Computed values

Compound, System, Theory, Remark, Molecular adsorption energy (negative if bound) [eV]
amorphous Si3N4 with 4.3 NH2 and 4.3 NH per nm², "tris(acetylacetonato)ruthenium adsorbed on a full inhibitor layer of acetic acid (bound by AcOH + NH2* → C2H3O2* + NH3; 4.3 per nm²), 1.16 nm² cell", optB88-vdW//r2SCAN+rVV10, not checked against measurements; crowded by its periodic images; one patch of a glass that a learned potential made; the slab has a lower form, -1.30